Simulation summary

amorphous SiO2 surface bearing 4.1 OH groups per nm², tricarbonyl(trimethylenemethane)ruthenium adsorbed on a full inhibitor layer of acetic acid (bound by AcOH + OH* → C2H3O2* + H2O; 3.4 per nm²), 1.45 nm² supercell; transition-state theory on ωB97M-V//r2SCAN+rVV10 (remark: not checked against measurements; one patch of a glass that a learned potential made; the slab has a lower form; with estimated vibrations); Arrhenius activation energy of molecular desorption (250 °C) 0.55 eV; log10 of the rate constant of molecular desorption in s⁻¹ (150 °C) 11.0; log10 of the rate constant of molecular desorption in s⁻¹ (250 °C) 12.3
amorphous Si2N2O with 1.7 NH2, 3.4 OH and 3.4 NH per nm², HfCl4 adsorbed, 1.18 nm² cell; transition-state theory on optB88-vdW//r2SCAN+rVV10 (remark: not checked against measurements; includes a surface proton's move; one patch of a glass that a learned potential made; the slab has a lower form); Arrhenius activation energy of molecular desorption (250 °C) 1.74 eV; log10 of the rate constant of molecular desorption in s⁻¹ (150 °C) -2.9; log10 of the rate constant of molecular desorption in s⁻¹ (250 °C) 1.0; log10 of the rate constant of molecular desorption in s⁻¹ (350 °C) 3.7; log10 of the rate constant of molecular desorption in s⁻¹ (450 °C) 5.7
bare W(110), phenylphosphonic acid adsorbed, 1.13 nm² cell; transition-state theory on rev-vdW-DF2//r2SCAN+rVV10 (remark: this method missed its lab check on desorption); Arrhenius activation energy of molecular desorption (250 °C) 3.94 eV; log10 of the rate constant of molecular desorption in s⁻¹ (150 °C) -26.6; log10 of the rate constant of molecular desorption in s⁻¹ (250 °C) -17.6; log10 of the rate constant of molecular desorption in s⁻¹ (350 °C) -11.5; log10 of the rate constant of molecular desorption in s⁻¹ (450 °C) -7.1
TiN (100), bare, (dimethylamino)trimethylsilane adsorbed, 1.16 nm² supercell; transition-state theory on optB88-vdW//r2SCAN+rVV10 (remark: not checked against measurements); Arrhenius activation energy of molecular desorption (250 °C) 1.05 eV; log10 of the rate constant of molecular desorption in s⁻¹ (150 °C) 6.8; log10 of the rate constant of molecular desorption in s⁻¹ (250 °C) 9.2; log10 of the rate constant of molecular desorption in s⁻¹ (350 °C) 10.8; log10 of the rate constant of molecular desorption in s⁻¹ (450 °C) 11.9